a shorted capacitor of polar (Pca21) Hf0.5Zr0.5O2 (001) between Mo(110) electrodes, 8 cation planes thick, ordered alloy, bcc Mo strained to fit the film, abrupt single-domain model, polarization counted from cubic fluorite, with 1/2 O removed for each outermost cation at its top interface by TASK on r2SCAN+rVV10 geometries (remark: not checked against measurements; such voltages were far off in lab checks, mostly with the wrong sign) → built-in voltage (Φ_Bn,top − Φ_Bn,bottom)/q at D = 0 -0.35 V
short-circuited Al(111)/wurtzite Al₀.₆₇Sc₀.₃₃N(0001)/Al(111) capacitor, 8 cation planes thick, ordered alloy with zigzag chains of the rarer cation, fcc Al strained to fit the film, abrupt single-domain model, with 1/3 H added for each outermost cation at its top interface by PBEsol on r2SCAN+rVV10 geometries (remark: not checked against measurements; an electrode reconstructed; such voltages were far off in lab checks, mostly with the wrong sign) → built-in voltage (Φ_Bn,top − Φ_Bn,bottom)/q at D = 0 -0.04 V
a shorted capacitor of polar (Pca21) Hf0.5Zr0.5O2 (001) between W(110) electrodes, 8 cation planes thick, ordered alloy, bcc W strained to fit the film, abrupt single-domain model, polarization counted from cubic fluorite, with 1/2 O added and 1/2 H added for each outermost cation at its top interface by PBEsol on r2SCAN+rVV10 geometries (remark: not checked against measurements; such voltages were far off in lab checks, mostly with the wrong sign) → built-in voltage (Φ_Bn,top − Φ_Bn,bottom)/q at D = 0 -0.05 V
ferroelectric Pca2_1 Hf₀.₅Zr₀.₅O₂(111) film sandwiched between Ru(0001) electrodes under short-circuit conditions, 6 cation planes thick, ordered alloy, hcp Ru strained to fit the film, abrupt single-domain model, polarization counted from cubic fluorite, with 1/2 O removed for each outermost cation at its top interface by PBEsol on r2SCAN+rVV10 geometries (remark: not checked against measurements; such voltages were far off in lab checks, mostly with the wrong sign) → built-in voltage (Φ_Bn,top − Φ_Bn,bottom)/q at D = 0 -0.24 V
short-circuited Pt(111)/wurtzite Al₀.₆₇Sc₀.₃₃N(0001)/Pt(111) capacitor, 8 cation planes thick, ordered alloy with zigzag chains of the rarer cation, fcc Pt strained to fit the film, single domain, with 1 N added for each outermost cation at its top interface by r2SCAN+rVV10 (remark: not checked against measurements; an interface reacted; such voltages were far off in lab checks, mostly with the wrong sign) → built-in voltage (Φ_Bn,top − Φ_Bn,bottom)/q at D = 0 0.06 V
tetragonal P4mm PbTiO₃(001) ferroelectric capacitor with Pt(001) electrodes under short-circuit boundary conditions, 17 cation planes thick, ending in TiO2, fcc Pt strained to fit the film, abrupt single-domain model, with Zr in place of all the outermost cations at its top interface by TASK on r2SCAN+rVV10 geometries (remark: not checked against measurements; a band edge is near the Fermi level in r2SCAN+rVV10, so carriers may spill into the film; such voltages were far off in lab checks, mostly with the wrong sign) → built-in voltage (Φ_Bn,top − Φ_Bn,bottom)/q at D = 0 0.34 V
TiN/o-Hf₀.₅Zr₀.₅O₂/TiN stack in short circuit ((001)-oriented Pca2_1 film, Ti-terminated (111) electrodes), 8 cation planes thick, ordered alloy, rock-salt TiN strained to fit the film, abrupt single-domain model, polarization counted from cubic fluorite, with 1/2 O removed for each outermost cation at its top interface by TASK on r2SCAN+rVV10 geometries (remark: not checked against measurements; such voltages were far off in lab checks, mostly with the wrong sign) → built-in voltage (Φ_Bn,top − Φ_Bn,bottom)/q at D = 0 0.20 V
MFM capacitor of tetragonal (P4mm) BaTiO₃ (001) with its TiC(001) top and bottom electrodes shorted, 16 cation planes thick, ending in TiO2 below and BaO above, rock-salt TiC strained to fit the film, abrupt single-domain model by LDA on r2SCAN+rVV10 geometries (remark: not checked against measurements; the electrode is strained by up to 8.2%; a band edge may be pinned at the Fermi level; sensitive to the k-mesh; carriers spilled into the film in r2SCAN+rVV10, so barriers and fields reflect a pinned band edge, not the interface; such voltages were far off in lab checks, mostly with the wrong sign) → built-in voltage (Φ_Bn,top − Φ_Bn,bottom)/q at D = 0 -0.27 V
short-circuited capacitor of tetragonal P4mm BaTiO₃(001) with Ru-terminated RuAl(001) electrodes, 16 cation planes thick, ending in TiO2 below and BaO above, CsCl-type RuAl strained to fit the film, abrupt single-domain model by RPBE on r2SCAN+rVV10 geometries (remark: not checked against measurements; the electrode is strained by up to 5.9%; carriers spilled into the film in r2SCAN+rVV10, so barriers and fields reflect a pinned band edge, not the interface; such voltages were far off in lab checks, mostly with the wrong sign) → built-in voltage (Φ_Bn,top − Φ_Bn,bottom)/q at D = 0 -0.41 V
short-circuited thin-film capacitor of (001)-oriented P4mm PbTiO₃ contacted by the SrO planes of two SrRuO₃(001) electrodes, 17 cation planes thick, ending in TiO2, cubic perovskite SrRuO3 strained to fit the film, abrupt single-domain model, with Sn in place of all the outermost cations at its top interface by RPBE on r2SCAN+rVV10 geometries (remark: not checked against measurements; sensitive to spin; a band edge is near the Fermi level in r2SCAN+rVV10, so carriers may spill into the film; carriers spilled into the film in r2SCAN+rVV10, so barriers and fields reflect a pinned band edge, not the interface; such voltages were far off in lab checks, mostly with the wrong sign) → built-in voltage (Φ_Bn,top − Φ_Bn,bottom)/q at D = 0 -0.22 V
short-circuited thin-film capacitor of (001)-oriented P4mm BaTiO₃ contacted by the SrO planes of two SrRuO₃(001) electrodes, 17 cation planes thick, ending in TiO2, cubic perovskite SrRuO3 strained to fit the film, abrupt single-domain model, with Zr in place of all the outermost cations at its top interface by PBEsol on r2SCAN+rVV10 geometries (remark: not checked against measurements; a band edge is near the Fermi level in r2SCAN+rVV10, so carriers may spill into the film; such voltages were far off in lab checks, mostly with the wrong sign) → built-in voltage (Φ_Bn,top − Φ_Bn,bottom)/q at D = 0 0.01 V
a shorted capacitor of wurtzite Al0.67Sc0.33N (0001) between Mo(110) electrodes, 8 cation planes thick, ordered alloy with zigzag chains of the rarer cation, bcc Mo strained to fit the film, abrupt single-domain model, with 1 N added for each outermost cation at its top interface by PBEsol on r2SCAN+rVV10 geometries (remark: not checked against measurements; an electrode reconstructed; such voltages were far off in lab checks, mostly with the wrong sign) → built-in voltage (Φ_Bn,top − Φ_Bn,bottom)/q at D = 0 0.81 V
MFM capacitor of tetragonal (P4mm) PbTiO₃ (001) with its TiN(001) top and bottom electrodes shorted, 16 cation planes thick, ending in TiO2 below and PbO above, rock-salt TiN strained to fit the film, abrupt single-domain model by RPBE on r2SCAN+rVV10 geometries (remark: not checked against measurements; the electrode is strained by up to 8.1%; sensitive to the k-mesh; carriers spilled into the film in r2SCAN+rVV10, so barriers and fields reflect a pinned band edge, not the interface; such voltages were far off in lab checks, mostly with the wrong sign) → built-in voltage (Φ_Bn,top − Φ_Bn,bottom)/q at D = 0 0.02 V
tetragonal P4mm PbTiO₃(001) ferroelectric capacitor with Pd(001) electrodes under short-circuit boundary conditions, 16 cation planes thick, ending in TiO2 below and PbO above, fcc Pd strained to fit the film, abrupt single-domain model by LDA on r2SCAN+rVV10 geometries (remark: not checked against measurements; carriers spilled into the film in r2SCAN+rVV10, so barriers and fields reflect a pinned band edge, not the interface; such voltages were far off in lab checks, mostly with the wrong sign) → built-in voltage (Φ_Bn,top − Φ_Bn,bottom)/q at D = 0 0.69 V
MFM capacitor of tetragonal (P4mm) KNbO₃ (001) with its TiC(001) top and bottom electrodes shorted, 16 cation planes thick, ending in NbO2 below and KO above, rock-salt TiC strained to fit the film, abrupt single-domain model by r2SCAN+rVV10 (remark: not checked against measurements; the electrode is strained by up to 8.1%; sensitive to the k-mesh; carriers spilled into the film in r2SCAN+rVV10, so barriers and fields reflect a pinned band edge, not the interface; such voltages were far off in lab checks, mostly with the wrong sign) → built-in voltage (Φ_Bn,top − Φ_Bn,bottom)/q at D = 0 0.19 V
shorted capacitor of wurtzite Al0.67Sc0.33N (0001) on Pt(111) and under Al(111), 8 cation planes thick, ordered alloy with zigzag chains of the rarer cation, fcc Pt and fcc Al strained to fit the film, abrupt single-domain model by LDA on r2SCAN+rVV10 geometries (remark: not checked against measurements; an electrode reconstructed; such voltages were far off in lab checks, mostly with the wrong sign) → built-in voltage (Φ_Bn,top − Φ_Bn,bottom)/q at D = 0 -0.89 V